DFT results

Crystal & Symmetry & experiment & Method & Shear modulus [GPa] & Young's modulus [GPa] \\
\hline
rhombohedral CaTb$_{3}$Sc$_{4}$Te$_{8}$ & R$\bar{3}$m, #166 & - & r2SCAN & 30 & 77 \\
monoclinic K$_{2}$LiVO$_{4}$ & P2$_{1}$/c, #14 & - & PBEsol & 12 & 32 \\
monoclinic Pb$_{2}$SnGeTe$_{4}$ & Cm, #8 & - & r2SCAN+rVV10 & 21 & 52 \\
tetragonal LiRhO$_{2}$ & I4$_{1}$/amd, #141 & - & r2SCAN & 75 & 194 \\
monoclinic TaBi$_{7}$H$_{2}$ & C2/m, #12 & - & r2SCAN & 13 & 35 \\
monoclinic Ti$_{3}$Ru$_{2}$OsP$_{3}$ & Cm, #8 & - & r2SCAN+rVV10 & 111 & 289 \\
monoclinic BaNd$_{2}$MnSeS$_{4}$ & C2/m, #12 & - & r2SCAN & 31 & 80 \\
orthorhombic CoPd$_{2}$ & Immm, #71 & - & r2SCAN & 60 & 160 \\
cubic perovskite BaMoO$_{3}$ & - & shear modulus = 94 GPa (cubic perovskite) & r2SCAN & 96 & 245 \\
FeOBr & Pmmn & - & r2SCAN+U & 20 & 49 \\
rock-salt LuSe & Fm-3m & - & r2SCAN & 33 & 89 \\
tetragonal boron arsenide (BAs) & P4$_{2}$/mnm, #136 & BAs (cubic, F-43m): shear modulus = 128 GPa, Young's modulus = 388 GPa (single crystal) & r2SCAN & 107 & 252 \\
BPH4 & Pmma & - & r2SCAN+rVV10 & 10 & 26 \\
monoclinic CaCo$_{6}$O$_{12}$ & C2/m, #12 & - & r2SCAN+U & 49 & 122 \\
hexagonal LiBaP & P6$_{3}$/mmc, #194 & - & r2SCAN+rVV10 & 32 & 77 \\
HP-bismuth oxide & - & Bi2O3 (β (tetragonal)): Young's modulus = 90 GPa (490 nm film on fused quartz, (021) oriented, nanoindentation) & r2SCAN & 33 & 78 \\
trigonal TlAg$_{3}$S$_{2}$ & P$\bar{3}$m1, #164 & - & r2SCAN & 8 & 20 \\
orthorhombic AgMg$_{2}$InS$_{4}$ & Cmmm, #65 & - & r2SCAN & 41 & 105 \\
KGaSb4 & Pnma & - & r2SCAN+rVV10 & 19 & 45 \\
rhombohedral CsK$_{2}$Ag$_{3}$P$_{2}$ & R$\bar{3}$m, #166 & - & r2SCAN+rVV10 & 16 & 40 \\
La2Cu3Ga5 & P4mm & - & r2SCAN & 47 & 120 \\
rhombohedral Zr$_{6}$NbN$_{7}$ & R$\bar{3}$, #148 & - & PBEsol & 158 & 399 \\
tetragonal Sc$_{3}$Te$_{2}$Se & I4/mmm, #139 & - & r2SCAN+rVV10 & 25 & 66 \\
CuAu-ordered Ga$_{2}$AsP & P$\bar{4}$m2, #115 & - & r2SCAN & 53 & 130 \\
SrAs2O6 & P-31m & - & r2SCAN & 66 & 168 \\
trigonal silver indium sulfide (AgInS$_{2}$) & P3m1, #156 & - & r2SCAN & 17 & 47 \\
orthorhombic Hf$_{2}$BeSi & Amm2, #38 & - & r2SCAN & 109 & 262 \\
hexagonal lithium telluride (Li$_{2}$Te) & P6$_{3}$/mmc, #194 & - & r2SCAN+D4 & 19 & 46 \\
orthorhombic MgZnO$_{2}$ & Cmmm, #65 & - & r2SCAN & 36 & 99 \\
trigonal YScO$_{2}$Se & P3m1, #156 & - & r2SCAN & 68 & 172 \\
TiMoC2 & I41/amd & - & PBEsol & 209 & 515 \\
trigonal In$_{2}$Ge$_{3}$SiS$_{2}$ & P3m1, #156 & - & r2SCAN+rVV10 & 27 & 68 \\